{"formula": "L12 Cu3Pd", "sg": "Pm-3m, cubic", "xc": "r2SCAN, from the Fermi surface", "direction-averaged plasma frequency [eV]": 7.23}
{"formula": "Bi3Al4As", "sg": "P-43m, cubic", "xc": "r2SCAN+rVV10", "formation energy from the elements [eV/atom]": -0.1}